Formula	Space group	System	Theory	Remark	Result	measured
Ta2VW3	P4/mmm	-	r²SCAN	-	volume 16 Å³/atom	-
W2Cu	P6_3/mmc, hexagonal	at the lattice parameters of V2Cu	GGA-PBEsol	-	computed band gap 0.0 eV	-
Hf8Ta	I4/mmm, tetragonal	-	r²SCAN	-	volume 22 Å³/atom	-
Zr5CrN6	C2/m, monoclinic	-	HSEsol	not the ground state	largest spin moment on one atom 2.545 μB	-
Be3Zn3S4Te2	P3m1, trigonal	(0001) plane strained biaxially by +1.5%	GGA-PBEsol	-	volume 20 Å³/atom	-
ZrNiGe4	P4/mmm, tetragonal	(001) plane strained biaxially by +2%	MS2	-	density of states within about 0.2 eV of the Fermi level 0.426 states/eV per atom	-
LiTaS3	Pnma	+1% biaxial strain in the (010) plane	evGW0@r²SCAN	-	computed smallest direct gap 1.667 eV	-
MgCdZn4O6	P3, trigonal	-	evGW@r²SCAN	-	computed band gap 3.3 eV	-
Sr2BiAsO2Te3	Cm	-	GGA-PBEsol	-	formation energy -1.4 eV/atom	-
ordered SnHg0.5Zn0.5S2	Cm, monoclinic	-	GGA-PBEsol	-	hole mass (harmonic mean over directions) 0.589 m_e	-
TiNbPt14	P-1, triclinic	-	r²SCAN	-	density 19.44 g/cm³; mean distance to the nearest neighbour 2.741 Å; lattice constant a 4.841 Å; lattice constant b 7.353 Å; lattice constant c 7.392 Å; mean distance from the Ti site to its 12 nearest neighbours 2.763 Å	-
Pb2NiWO6	C2/m	-	r²SCAN	-	formation energy -1.7 eV/atom	-
MgZrSi2O7	C2, monoclinic	-	GGA-PBEsol	-	volume 11 Å³/atom	-
W2MoS2Se2Te2	P3m1, trigonal	(0001) plane strained biaxially by +1.5%	HLE17	-	reflectance at 589 nm 41.11 %; refractive index at 589 nm 4.317; extinction coefficient at 589 nm 1.025; refractive index at 193 nm 1.538; extinction coefficient at 193 nm 1.949	-
Zr4PbC2Se	P-6m2	-	RPA@r²SCAN	-	formation energy -1.1 eV/atom	-
Hg3GeS2Se2	Cmmm, orthorhombic	-	GGA-PBEsol	doubtful: two programs disagree under PBEsol	extinction coefficient at 589 nm 2.102	-
KFeO3	Pm-3m, cubic	at the lattice parameters of KOsO3	LAK	-	computed band gap 0.0 eV	-
Lu3CuO6	P-1, triclinic	uniaxial [010] strain of -1.5%	r²SCAN	-	volume 12 Å³/atom	-
ordered K0.5Rb0.5SeO4F	P1, triclinic	(010) plane strained biaxially by -3%	r²SCAN	-	energy relative to the unstrained cell 5.076 meV/atom; mean in-plane stress, positive in tension -1.449 GPa	-
YCoGa5	P4/mmm, tetragonal	(001) plane strained biaxially by +1.5%	MACE-MPA-0 (machine-learned potential)	-	volume 18 Å³/atom	-
Mn2Pd5Si	Pbam	on the lattice of Mn2Ni5Si	GGA-PBEsol	-	net magnetic moment 1.1 μB/atom	-
Ag2PbSe3	Cmc21	-	MACE-MPA-0 (machine-learned potential)	-	volume 30 Å³/atom	-
Cs2PtF6	P-3m1, trigonal	-	GGA-PBEsol	-	volume 18 Å³/atom	-
Ag4Bi3SbO4S4	I4mm, tetragonal	-	r²SCAN	-	hole mass (harmonic mean over directions) 0.535 m_e	-
MnFe2PtCo2	P4mm	-	MACE-MPA-0 (machine-learned potential)	-	volume 13 Å³/atom	-
NaHgTe	C2/m, monoclinic	-	r²SCAN	-	formation energy -0.6 eV/atom	-
high-temperature BaSiO3	-	-	r²SCAN	-	onset of strong absorption (10 per μm) 6.564 eV; reflectance at 589 nm 7.014 %; refractive index at 589 nm 1.720; extinction coefficient at 589 nm 0.000; refractive index at 193 nm 2.143; extinction coefficient at 193 nm 0.109	refractive index 1.67
Hf3Co4Al	R-3m, rhombohedral	-	LAK	-	net magnetic moment 0.4 μB/atom	-
Ta5Re3	P4/mmm, tetragonal	-	OFR2	-	density of states within about 0.2 eV of the Fermi level 0.314 states/eV per atom	-
Co5Cu2	Immm, orthorhombic	-	HSEsol	-	net magnetic moment 1.4 μB/atom	-
TiMo2Al2	P4/mbm, tetragonal	(110) plane strained biaxially by -1.2%	GGA-PBEsol	-	volume 15 Å³/atom	-
C4H12Br4CuN2	C2/c, monoclinic	9 GPa	r²SCAN+SOC	-	net magnetic moment 0.0 μB/atom	-